First-principles data

At the r2SCAN+rVV10+SOC level, C4H10F4PbS2 (P21/c) (remark: doubtful: the result may have an error that comes from the set-up or the analysis) shows an electron effective mass of 5.13 electron masses.
According to DFT (PBEsol), CdS2Se3Zn4 (Imm2) has an electron effective mass of 0.11 electron masses.
At the r2SCAN meta-GGA level, lithium lutetium sulfide (LiLuS2) (R-3m) (-1.5% biaxial strain parallel to (0001)) shows an electron effective mass of 0.43 electron masses.
According to r2SCAN+rVV10, Rb3TaTe4 (I-43m) (+3.6% biaxial strain in the (001) plane, other dimensions held) has an electron effective mass of 0.83 electron masses.
According to r2SCAN meta-GGA, indium gallium aluminum arsenide (In2GaAl2As5) (I-4m2) has an electron effective mass of 0.07 electron masses.
At the DFT-LDA level, BrMgSbTe2 (C2/m) shows an electron effective mass of 0.19 electron masses.
According to rVV10, CAuClSe (Cmcm) (remark: doubtful) has an electron effective mass of 0.87 electron masses.
At the HSE06+D3 level, CH4N2Se (P-421m) shows an electron effective mass of 1.89 electron masses.
At the r2SCAN meta-GGA level, AlAs4Ga6P3 (Imm2) shows an electron effective mass of 0.17 electron masses.
At the HSE06 hybrid DFT level, MgPb5S3Se3 (P4/mmm) shows an electron effective mass of 0.30 electron masses.
According to HSE06+D3, C7H8N4S (P21) (at 2 GPa) has an electron effective mass of 5.37 electron masses.
According to HLE16, AlAsO4 (C2221) (-2% biaxial strain parallel to (001)) has an electron effective mass of 0.88 electron masses.
According to r2SCAN meta-GGA, ClCsGeO6 (P312) (+1.6% [11-20] uniaxial strain) has an electron effective mass of 0.74 electron masses.
According to HSE06 hybrid DFT, FLi3S3Te (R3m) has an electron effective mass of 0.45 electron masses.
According to r2SCAN+rVV10, MoSeTe (Cm) (-0.5% biaxial strain parallel to (100)) (remark: doubtful) has an electron effective mass of 0.77 electron masses.
According to HISS, C32H22Br2O2 (P-1) (remark: doubtful) has an electron effective mass of 2.35 electron masses.
At the rVV10 level, C4H6AuF6N2P (Pa-3) shows an electron effective mass of 1.77 electron masses.
At the DFT (PBEsol) level, calcium tin zinc oxide (CaSnZn2O4) (Pmm2) shows an electron effective mass of 0.60 electron masses.
According to HSE06 hybrid DFT, F6KSb (R-3) has an electron effective mass of 0.78 electron masses.
According to r2SCAN meta-GGA, barium aluminum oxide (BaAl4O7) (C2/c) has an electron effective mass of 0.43 electron masses.
According to rev-vdW-DF2, GaIn3SSe3 (R3m) (remark: doubtful: the gap is so narrow that the bands may be inverted) has an electron effective mass of 0.06 electron masses.
At the DFT (PBEsol) level, AlCuSiTe4 (I-4) shows an electron effective mass of 0.48 electron masses.
According to r2SCAN meta-GGA, La3TiO4Cl5 (Pnma) (-1% biaxial strain in the (100) plane) has an electron effective mass of 2.33 electron masses.
At the r2SCAN meta-GGA level, Mg5S4SnTe2 (P3m1) shows an electron effective mass of 1.03 electron masses.
At the r2SCAN meta-GGA level, hafnium titanium oxide (Hf3TiO8) (R-3m) (under 15 GPa pressure) shows an electron effective mass of 2.44 electron masses.
At the GFN1-xTB (tight binding) level, GeSi13 (Cm) (remark: doubtful) shows an electron effective mass of 0.35 electron masses.
At the DFT-LDA level, F2Xe (I4/mmm) (-1.5% [001] uniaxial strain) shows an electron effective mass of 0.95 electron masses.
At the r2SCAN meta-GGA level, As2Mg4PRb (P4/mmm) (remark: doubtful) shows an electron effective mass of 0.38 electron masses.
According to mBJ, lead scandium oxide (Pb3Sc2O6) (I4/mmm) has an electron effective mass of 0.50 electron masses.
According to vdW-DF3-opt1, Ti2RuNiBi2 (I-42d) has an electron effective mass of 0.92 electron masses.
According to r2SCAN+D3(BJ), bismuth indium sulfide (Bi3InS6) (R-3m) (R-3m ordering, 17% unlike pairs) has an electron effective mass of 0.24 electron masses.
According to AM05, Au2In2S3Te (C2) has an electron effective mass of 0.29 electron masses.